When HfIn2N3 in Immm, No. 71 is calculated with DFT-PBEsol (remark: doubtful: the cell and its end members may not have kept one structure), the energy of mixing ΔE_mix (reference states: HfN and InN, both in space group Fm-3m) is 188.9 meV atom⁻¹.